First-principles data

According to WC, FeB-type ZrGe has a density of states within about 0.2 eV of the Fermi energy of 0.248 states/eV per atom.

According to r2SCAN meta-GGA, La₂YAg in I4/mmm, #139 has a density of states within about 0.2 eV of the Fermi energy of 1.130 states/eV per atom.

At the DFT (PBEsol) level, SrGa2 in P6/mmm shows a density of states within about 0.2 eV of the Fermi energy of 0.440 states/eV per atom, a mean carrier speed at the Fermi energy of 5.601 10⁵ m/s, a G_VRH of 34.33 GPa, a Hill-averaged Young's modulus of 82.89 GPa, a stiffness matrix element C11 of 114.6 GPa and a stiffness matrix element C12 of 29.58 GPa.

At the TM level, V2Al in Cmcm shows a density of states within about 0.2 eV of the Fermi energy of 0.875 states/eV per atom.

At the TASK level, Mg₃Pt₃Zn₂ in Immm, #71 (+1% (001) biaxial strain) shows a density of states within about 0.2 eV of the Fermi energy of 0.226 states/eV per atom.

At the DFT (PBEsol) level, niccolite (NiAs) (+2.25% (0001) biaxial strain) shows a density of states within about 0.2 eV of the Fermi energy of 0.627 states/eV per atom, a mean carrier speed at the Fermi energy of 5.158 10⁵ m/s, an energy relative to the unstrained structure of 10.01 meV per atom and a ⟨σ_∥⟩ (tension positive) of 5.086 GPa.

According to r2SCAN meta-GGA, ordered Mo₀.₅W₀.₅C in P6̄m2, #187 (in the NbMoC₂ lattice) has a density of states within about 0.2 eV of the Fermi energy of 0.189 states/eV per atom, a mean carrier speed at the Fermi energy of 4.903 10⁵ m/s, a G_VRH of 242.2 GPa, a Hill-averaged Young's modulus of 574.8 GPa, a stiffness matrix element C11 of 575.4 GPa and a stiffness matrix element C12 of 160.4 GPa.

At the DFT (PBEsol) level, RuIrCuZn in F4̄3m, #216 (in the FeIrCuZn lattice) (remark: doubtful: the average over energy may be far from the value at the Fermi level itself, and can even change the other way) shows a density of states within about 0.2 eV of the Fermi energy of 0.838 states/eV per atom.

According to PBEsol+SOC, fcc Mo has a density of states within about 0.2 eV of the Fermi energy of 1.246 states/eV per atom, a mean carrier speed at the Fermi energy of 5.467 10⁵ m/s and an energy relative to bcc of 433.9 meV per atom.

At the DFT (PBEsol) level, Mn₂FeCoP₄ in I4̄, #82 shows a density of states within about 0.2 eV of the Fermi energy of 0.810 states/eV per atom, a near-E_F spin polarization of -35.12 % and a maximum atom-resolved spin moment of 1.353 μB.

According to BEEF-vdW, RuCo₄NiAl₂ in R3̄m, #166 has a density of states within about 0.2 eV of the Fermi energy of 0.741 states/eV per atom, a near-E_F spin polarization of -40.91 % and a maximum atom-resolved spin moment of 1.416 μB.

According to TM, Ta₄AuC₂As in P6̄m2, #187 (+0.8% (0001) biaxial strain) has a density of states within about 0.2 eV of the Fermi energy of 0.361 states/eV per atom, an energy relative to the unstrained structure of 1.372 meV per atom and a ⟨σ_∥⟩ (tension positive) of 2.482 GPa.

According to DFT-LDA, AsAl₃N₂P₂ in P3m1, #156 has a density of states within about 0.2 eV of the Fermi energy of 0.286 states/eV per atom.

At the r2SCAN-L level, ZrAl3-type Pd3In in I4/mmm (+0.5% uniaxial strain along [001]) (remark: doubtful: the average over energy may be far from the value at the Fermi level itself, and can even change the other way) shows a density of states within about 0.2 eV of the Fermi energy of 0.357 states/eV per atom.

At the DFT (PBEsol) level, Ta₂MoRe in Fm3̄m, #225 shows a density of states within about 0.2 eV of the Fermi energy of 0.481 states/eV per atom, a mean carrier speed at the Fermi energy of 7.018 10⁵ m/s, a G_VRH of 126.4 GPa, a Hill-averaged Young's modulus of 329.5 GPa, a stiffness matrix element C11 of 483.3 GPa and a stiffness matrix element C12 of 176.3 GPa.

At the r2SCAN meta-GGA level, SrAlO3 in Pm-3m (on the lattice of SrFeO3) shows a density of states within about 0.2 eV of the Fermi energy of 0.753 states/eV per atom.

At the HSE06 hybrid DFT level, Sc₄Ir₃ in R3̄m, #166 (+1% uniaxial strain parallel to [112̄0]) shows a density of states within about 0.2 eV of the Fermi energy of 0.552 states/eV per atom, an energy relative to the unstrained structure of 0.681 meV per atom and an axial stress under uniaxial loading (tensile positive) of 1.167 GPa.

According to OFR2, Au₄In₃Sb₃ in P3m1, #156 (-1% (0001) biaxial strain) has a density of states within about 0.2 eV of the Fermi energy of 0.370 states/eV per atom.

According to HSE06 hybrid DFT, NbInF₃ in Pm3̄m, #221 has a density of states within about 0.2 eV of the Fermi energy of 1.073 states/eV per atom.

At the DFT (PBEsol) level, AmO₂ in Fm3̄m, #225 (remark: doubtful) shows a density of states within about 0.2 eV of the Fermi energy of 0.965 states/eV per atom, a mean carrier speed at the Fermi energy of 1.910 10⁵ m/s and a near-E_F spin polarization of 100 %.

According to DFT (PBEsol), LaZn₄ in Cmcm, #63 (under +1.8% shear between [001] and [100]) has a density of states within about 0.2 eV of the Fermi energy of 0.608 states/eV per atom, an energy relative to the unstrained structure of 0.994 meV per atom and a shear stress component of 0.925 GPa.

At the vdW-DF3-opt2 level, KHgCl₃ in Pm3̄m, #221 shows a density of states within about 0.2 eV of the Fermi energy of 0.135 states/eV per atom, a G_VRH of 9.27 GPa, a Hill-averaged Young's modulus of 25.48 GPa, a stiffness matrix element C11 of 54.77 GPa, a stiffness matrix element C12 of 22.99 GPa and a stiffness matrix element C44 of 6.37 GPa.

At the DFT (PBEsol) level, Ru₃Co₂ in I4/mmm, #139 (+2.4% uniaxial strain parallel to [001]) shows a density of states within about 0.2 eV of the Fermi energy of 1.312 states/eV per atom, a near-E_F spin polarization of -7.38 %, a maximum atom-resolved spin moment of 1.197 μB, a MCA energy (positive for easy-axis anisotropy) of -0.008 meV per atom, a magnetocrystalline anisotropy energy per unit volume (positive values favor an easy axis) of -0.104 MJ/m³ and a M_orb for the most magnetic atomic species of 0.050 μB.

At the r2SCAN meta-GGA level, RhNiCu3Al5 in P4mm (-1% biaxial strain in the (100) plane) shows a density of states within about 0.2 eV of the Fermi energy of 0.285 states/eV per atom, an energy relative to the unstrained structure of 1.171 meV per atom and a ⟨σ_∥⟩ (tension positive) of -1.556 GPa.

At the GFN1-xTB (tight binding) level, NbPtS₂Se₂ in Pm, #6 (4 GPa) (remark: doubtful: it relaxed to a cell whose proportions differ from the given one's by over 8%) shows a density of states within about 0.2 eV of the Fermi energy of 0.625 states/eV per atom.

According to DFT (PBEsol), ScAuGa in Imm2, #44 has a density of states within about 0.2 eV of the Fermi energy of 0.441 states/eV per atom and a ΔE relative to P6̄m2 of -9.39 meV per atom.

According to DFT-LDA, LaPd₂ in Fd3̄m, #227 has a density of states within about 0.2 eV of the Fermi energy of 0.503 states/eV per atom.

At the PBEsol+SOC level, FeMnO₃ in P2₁/m, #11 (12 GPa) shows a density of states within about 0.2 eV of the Fermi energy of 0.383 states/eV per atom, a maximum atom-resolved spin moment of 3.624 μB and a magnitude of the largest atomic orbital magnetic moment of 0.044 μB.

According to DFT-LDA, Sr₂LiAuIn₄ in Amm2, #38 has a density of states within about 0.2 eV of the Fermi energy of 0.457 states/eV per atom.

At the HSEsol level, Mn6Si in R-3m (remark: doubtful: the run may have ended in a false, metastable or unconverged electronic or spin state) shows a density of states within about 0.2 eV of the Fermi energy of 0.335 states/eV per atom, a near-E_F spin polarization of -28.35 % and a maximum atom-resolved spin moment of 4.193 μB.

According to r2SCAN meta-GGA, Sn₄HgSe₅ in I4/m, #87 has a density of states within about 0.2 eV of the Fermi energy of 0.284 states/eV per atom.

At the DFT (PBEsol) level, MoAg in Pmma (on the lattice of MoPt) shows a density of states within about 0.2 eV of the Fermi energy of 0.718 states/eV per atom and a mean carrier speed at the Fermi energy of 4.462 10⁵ m/s.